Compound	Space group	System	Theory	Remark	Work function Φ [eV]
(0001)-oriented rhombohedral Al4Ir3 surface	R-3m	film thickness 6.7 Å	DFT-LDA	doubtful	4.59
(010)-oriented monoclinic As5PSc6 surface	C2/m	film thickness 5.7 Å	r2SCAN meta-GGA	-	4.34
(11-20)-oriented rhombohedral AgCu2Ni surface	R-3m	film thickness 5.2 Å	r2SCAN meta-GGA	doubtful	4.24
(100)-oriented tetragonal Co2NiW surface	I4/mmm	film thickness 3.6 Å	r2SCAN+rVV10	-	4.99
(001)-oriented orthorhombic HfPd2Pt surface	Cmcm	film thickness 9.2 Å	r2SCAN meta-GGA	-	4.91
(311)-oriented γ′-AlPt3 surface	-	film thickness 7.0 Å	DFT (PBEsol)	-	5.16
(100)-oriented tetragonal LaNiRhSi2 surface	I-4m2	film thickness 8.1 Å	mTASK	-	3.50
(10-10)-oriented trigonal AgAl3Cu surface	P-3m1	film thickness 11.0 Å	r2SCAN meta-GGA	-	4.56
(100)-oriented monoclinic Mg3Rh2Zn4 surface	C2/m	film thickness 8.3 Å	r2SCAN+SOC	-	3.78
(110)-oriented orthorhombic Ag2MgSe4Te surface	Imma	film thickness 11.1 Å	v2-sregTM	-	5.01
(100)-oriented tetragonal CuLaNiSi2 surface	P4/nmm	film thickness 4.1 Å	HSE06 hybrid DFT	-	2.78
(11-20)-oriented rhombohedral AsScTeY surface	R3m	film thickness 4.0 Å	HSEsol	-	3.90